Calculations on the (112̄0) face of kotulskite (palladium monotelluride) in P6₃/mmc, No. 194 (4.2 Å thick layer) with MACE-MPA-0 (machine-learned potential) yield a surface energy per unit area of 0.33 J/m2. Calculations on the (101̄0) face of InNiTh in P6̄2m, No. 189 (6.3 Å thick layer) with r²SCAN+rVV10 (remark: doubtful: it includes the strain energy of another functional's geometry) yield a surface energy per unit area of 1.74 J/m2. With MACE-MPA-0 (machine-learned potential), we obtain for the (010) face of cadmium orthosilicate in Pbam, No. 55 (4.9 Å thick layer) a surface energy per unit area of 1.11 J/m2. Calculations on the (100) face of tetragonal strontium titanium oxide (11.1 Å thick layer) with SevenNet-0 (machine-learned potential) yield a surface energy per unit area of 0.88 J/m2.